Computed values

Within HISS, an O vacancy with added N near the interface of amorphous Al2O3 on amorphous InGaZnO4 (5.1 Å into the amorphous Al2O3 from interface 1) (remark: one site in one model; shallow levels aren't counted) is found to have a thermodynamically stable charge state with E<sub>F</sub> at the valence band maximum of amorphous InGaZnO<sub>4</sub> of 1 e and a stable charge q with the Fermi energy at the amorphous InGaZnO<sub>4</sub> conduction-band edge of -1 e. Within HSE06, the oxygen vacancy after NH addition in the near-interface region of an all-amorphous SiO<sub>2</sub>-on-InGaZnO<sub>4</sub> stack (model #2) (1.7 Å into the a-SiO<sub>2</sub> from interface 1) (remark: one site in one model; shallow levels aren't counted; the passivant doesn't stay bonded at the defect; includes a wider rearrangement of the stack) is found to have a thermodynamically stable charge state with E<sub>F</sub> at the valence band maximum of amorphous InGaZnO<sub>4</sub> of 3 e and a stable charge q with the Fermi energy at the amorphous InGaZnO<sub>4</sub> conduction-band edge of 0.00 e.